Simulation summary

HgKS3Sc in P2_1/m, No. 11 was studied in HSE06, where its theoretical Eg^dir equals 2.98 eV.
Within r²SCAN+D4, ordered CuBr0.5Cl0.5 in P-4m2, No. 115 is found to have a theoretical density of 4.90 g cm⁻³ and an energy above the convex hull of competing phases of 56 meV/atom.
SO4Br2 in Fdd2 was studied in r²SCAN+rVV10, where its electric field gradient Vzz at the Br site equals 147.83 10²¹ V/m², its EFG asymmetry parameter η at Br equals 0.03, its ν_NQR(⁷⁹Br) equals 551.8 MHz and its ⁷⁹Br quadrupolar coupling constant CQ equals 1103.5 MHz.
LaO3Rh in Pnma, No. 62 was studied in r2SCAN, where its formation energy equals -2.39 eV per atom.
Within r2SCAN, O15Te3W2 in C2/c, No. 15 is found to have a theoretical Eg^dir of 1.96 eV.
Bi2InNaS4 in Imma, No. 74 was studied in r²SCAN+rVV10, where its formation energy equals -0.64 eV per atom.
B2Ru2Y in I4/mmm, No. 139 was studied in PBEsol, where its mean linear thermal expansion coefficient at 300 K (full QHA, PBEsol) equals 5.2 ppm/K and its magnitude ratio of negative to positive mode contributions to the CTE at 300 K (PBEsol) equals 14 %.
BaGe4 in I4/mmm was studied in r2SCAN, where its solar absorptivity of a planar surface equals 35 %, its plasmonic quality factor −ε1/ε2 at 800 nm equals 0.76, its optical reflectance for 800 nm light equals 66 % and its luminous transmittance in daylight (10 nm film) equals 26 %.